DFT results

When As-site Ge in AlAs4In3 [P-43m, cubic] is calculated with the study of a defect (r²SCAN+rVV10, against HSE06's band edges), the formation energy of the defect with the Fermi level at mid-gap, under growth conditions that favour it is 0.76 eV.
When vanadium-site Sn in vanadium(V) oxide [C2/m, monoclinic] is calculated with the study of a defect (r²SCAN+rVV10, against HSE06's band edges), the formation energy of the defect with the Fermi level at mid-gap, under growth conditions that favour it is 2.45 eV.
When an interstitial Ni atom in Al2Fe3Si3 [P-1, triclinic] is calculated with the study of a defect (r²SCAN, against HSE06's band edges), the formation energy of the defect with the Fermi level at mid-gap, under growth conditions that favour it is 1.99 eV and the interstitial formation energy at mid-gap (elemental reference) is 0.78 eV.
We ran the study of a defect (r²SCAN, against HSE06's band edges, with one trapped carrier's self-interaction removed) on an interstitial F atom in zinc silicate [Pbca, orthorhombic] and found that its formation energy of the defect with the Fermi level at mid-gap, under growth conditions that favour it is 2.04 eV and its interstitial formation energy at mid-gap (elemental reference) is -0.76 eV.
When an interstitial Mg atom in orthorhombic O5TiY2 is calculated with the study of a defect (r²SCAN, against HSE06's band edges), the formation energy of the defect with the Fermi level at mid-gap, under growth conditions that favour it is -0.48 eV and the interstitial formation energy at mid-gap (elemental reference) is -1.47 eV.
When an interstitial Na atom in As4CdIn4S [R3m, rhombohedral] is calculated with the study of a defect (r²SCAN+rVV10, against HSE06's band edges), the formation energy of the defect with the Fermi level at mid-gap, under growth conditions that favour it is 0.35 eV and the interstitial formation energy at mid-gap (elemental reference) is -0.90 eV.
When an interstitial Mg atom in OSi2Sr6 [P21/c, monoclinic] is calculated with the study of a defect (r²SCAN, against HSE06's band edges), the formation energy of the defect with the Fermi level at mid-gap, under growth conditions that favour it is 1.85 eV and the interstitial formation energy at mid-gap (elemental reference) is 1.68 eV.
We ran the study of a defect (r²SCAN, against HSE06's band edges) on Al-site Fe in aluminum monoxycarbide [R-3m, rhombohedral] and found that its formation energy of the defect with the Fermi level at mid-gap, under growth conditions that favour it is 2.15 eV.
We ran the study of a defect (r²SCAN, against HSE06's band edges) on Be-site Cu in As3Be2PSi2 [C2, monoclinic] and found that its formation energy of the defect with the Fermi level at mid-gap, under growth conditions that favour it is 0.32 eV.
When an interstitial H atom in CaSc2Se4 [Fd-3m, cubic] is calculated with the study of a defect (r²SCAN+rVV10, against HSE06's band edges), the formation energy of the defect with the Fermi level at mid-gap, under growth conditions that favour it is 1.14 eV and the defect formation energy of interstitial hydrogen in the +1 charge state for EF at the top of the valence band is -0.17 eV.
We ran the study of a defect (r²SCAN, against HSE06's band edges) on an interstitial As atom in GeMg2N4Sn [Pmn21, orthorhombic] and found that its formation energy of the defect with the Fermi level at mid-gap, under growth conditions that favour it is 5.41 eV and its interstitial formation energy at mid-gap (elemental reference) is 5.13 eV.
We ran the study of a defect (r²SCAN+rVV10, against HSE06's band edges) on an interstitial Cu atom in Cd2Hg2MgSe5 [I-4m2, tetragonal] and found that its formation energy of the defect with the Fermi level at mid-gap, under growth conditions that favour it is 0.46 eV and its interstitial formation energy at mid-gap (elemental reference) is 0.46 eV.
We ran the study of a defect (r²SCAN, against HSE06's band edges) on an interstitial C atom in Ag2BeS4Si [I-4, tetragonal] and found that its formation energy of the defect with the Fermi level at mid-gap, under growth conditions that favour it is 3.83 eV and its interstitial formation energy at mid-gap (elemental reference) is 3.83 eV.
When a Ga monovacancy in AlGa7P8 [F-43m, cubic] is calculated with the study of a defect (r²SCAN, against HSE06's band edges), the formation energy of the defect with the Fermi level at mid-gap, under growth conditions that favour it is 3.03 eV.
We ran the study of a defect (r²SCAN, against HSE06's band edges) on an interstitial F atom in O16Sr2Zr7 [R-3, rhombohedral] and found that its formation energy of the defect with the Fermi level at mid-gap, under growth conditions that favour it is 1.18 eV and its interstitial formation energy at mid-gap (elemental reference) is -2.33 eV.
We ran the study of a defect (r²SCAN, against HSE06's band edges) on an interstitial Au atom in LaNb7O12 [P21/c, monoclinic] and found that its formation energy of the defect with the Fermi level at mid-gap, under growth conditions that favour it is 4.30 eV and its interstitial formation energy at mid-gap (elemental reference) is 4.30 eV.
We ran the study of a defect (r²SCAN, against HSE06's band edges) on an interstitial H atom in bismuth oxytelluride [I4/mmm, tetragonal] and found that its formation energy of the defect with the Fermi level at mid-gap, under growth conditions that favour it is 1.14 eV.
We ran the study of a defect (r²SCAN, against HSE06's band edges) on Zn on Ga's site in Ag2Ga2SeS3 [C2] and found that its formation energy of the defect with the Fermi level at mid-gap, under growth conditions that favour it is 0.29 eV and its mid-gap defect formation energy minimised over sites and allowed chemical potentials is 0.29 eV.
We ran the study of a defect (r²SCAN+rVV10, against HSE06's band edges) on an interstitial Ni atom in CdI2-type silicon disulfide [P-3m1, trigonal] and found that its formation energy of the defect with the Fermi level at mid-gap, under growth conditions that favour it is 0.48 eV and its interstitial formation energy at mid-gap (elemental reference) is -0.04 eV.
When Sc-site Li in scandium(III) sulfide [Fddd, orthorhombic] is calculated with the study of a defect (r²SCAN, against HSE06's band edges), the formation energy of the defect with the Fermi level at mid-gap, under growth conditions that favour it is 1.39 eV and the mid-gap defect formation energy minimised over sites and allowed chemical potentials is 1.18 eV.
We ran the study of a defect (r²SCAN, against HSE06's band edges) on an interstitial Br atom in calcium metagermanate perovskite [Pnma, orthorhombic] and found that its formation energy of the defect with the Fermi level at mid-gap, under growth conditions that favour it is 8.98 eV and its interstitial formation energy at mid-gap (elemental reference) is 7.90 eV.
We ran the study of a defect (r²SCAN+rVV10, against HSE06's band edges) on Ge on As's site in SbAsS3 [Pnma] and found that its formation energy of the defect with the Fermi level at mid-gap, under growth conditions that favour it is 0.39 eV.
We ran the study of a defect (r²SCAN, against HSE06's band edges, with one trapped carrier's self-interaction removed) on Zn-site Ag in calcium zinc oxysulfide [P63mc, hexagonal] and found that its formation energy of the defect with the Fermi level at mid-gap, under growth conditions that favour it is 0.99 eV.
We ran the study of a defect (r²SCAN+rVV10, against HSE06's band edges) on an interstitial H atom in AsGa4Sb3 [I-42m, tetragonal] and found that its formation energy of the defect with the Fermi level at mid-gap, under growth conditions that favour it is 2.10 eV.